First-principles data

At the r2SCAN+rVV10 level, BaAlSbSe4 in P21/m shows a CBM effective mass of 0.86 m_0. At the r2SCAN+rVV10 level, monoclinic Cd₂MnSe₃ in Cc shows a CBM effective mass of 0.19 m_0. According to r2SCAN+rVV10, triclinic C₂₆H₂₀B₂F₈N₈Pd in P1̄ has a CBM effective mass of 12.00 m_0. According to r2SCAN+rVV10, orthorhombic Rb₂PuCl₅ in Pnma has a CBM effective mass of 8.30 m_0. According to r2SCAN+rVV10, tetragonal Cs₂AuBr₇ in I4/mmm has a CBM effective mass of 0.36 m_0. At the r²SCAN level, Sr4Zn3F14 in P-62m shows a CBM effective mass of 0.58 m_0. According to r2SCAN+rVV10, orthorhombic GaSeBr in Pmn2₁ has a CBM effective mass of 0.31 m_0. According to r2SCAN+U, tetragonal CrSnIrO₆ in P4₂nm has a CBM effective mass of 1.40 m_0. According to r²SCAN, rhombohedral Na₄Ce₃NpS₈ in R3̄m has a CBM effective mass of 1.20 m_0. At the r²SCAN level, monoclinic Mg₂ScPaN₄ in P2/m shows a CBM effective mass of 1.30 m_0. At the r2SCAN+U level, rhombohedral Ni₂ScAsO₆ in R3 shows a CBM effective mass of 1.80 m_0. At the r2SCAN+rVV10 level, orthorhombic TlCuNpSe₃ in Cmcm shows a CBM effective mass of 3.20 m_0.